DFT results

| formula | symmetry | system | method | remark | result |
|---|---|---|---|---|---|
| zincblende mercuric selenide | F-43m | Cr_Hg defect, on 1 of 16 sublattice sites | r2SCAN+rVV10 | - | M_tot per cell 3.926 μ_B; largest single-site spin moment (m_max) 3.528 μ_B |
| Y2GaTe | R-3m | (11-20)-oriented surface, 10.1 Å thick | PBEsol | - | N(E) within ~0.2 eV of EF 0.618 states/eV per atom |
| CaPtP | P63/mmc | (11-20) surface, 6.0 Å film | r2SCAN+SOC | doubtful: it includes the strain energy of another functional's geometry | surface energy 1.33 J/m2 |
| V3S5 | P1 | neutral Va_S defect (site 2 of 10), supercell size: 32 atoms, chemical potential limit: V-rich | r2SCAN | doubtful | E_form 1.08 eV |
| ScPt2Zn3 | P6/mmm | neutral Sc-on-Zn antisite, 36-atom cell, from the pure elements | r2SCAN | - | E_form -0.29 eV |
| La4PdPt7Ag2Ga6 | I-42m | - | PBEsol | - | atomic volume 19.3 Å³ per atom |
| TiIrSi | Pnma | neutral Vac_Ti defect, pure-element reservoirs, 24-atom supercell | PBEsol | - | E_form 3.51 eV |
| Ti3Pt5 | P4/mmm | (110)-oriented surface, 11.7 Å thick | PBEsol | - | N(E) within ~0.2 eV of EF 0.673 states/eV per atom |